DFT results

Crystal	Symmetry	Theory	Zn–F nearest-neighbor distance [Å]	Ca–F nearest-neighbor distance [Å]
CaZnF₅	C2/c	r2SCAN	1.84	2.23